Computed values

[GGA-PBE] monoclinic NbLaBa2O6 in C2/m: a = 10.61 Å, lattice constant b = 6.137 Å, cell length c = 6.205 Å
[HSE06 hybrid DFT] rhombohedral ordered AlP0.5Sb0.5 in R3m, neutral missing aluminum atom (V_Al) (next to 1 P and 3 Sb), 28 atoms per supercell (remark: doubtful: the step to a band edge, which was taken from another method's bands, may not hold here): calculated HOMO-LUMO energy gap ΔE_HL = 0.000 eV